Computed values

Task: estimate the r2SCAN+rVV10 result for a shorted capacitor of wurtzite Al0.67Sc0.33N (0001) between Mo(110) electrodes (8 cation planes thick, ordered alloy with zigzag chains of the rarer cation, bcc Mo strained to fit the film, abrupt single-domain model, with Al in place of the metal of the electrode's first plane at its top interface, polarized toward the top interface) (remark: not checked against measurements; an electrode reconstructed).
Answer: shift of the top interface's electron barrier from the unmodified interface's -0.05 eV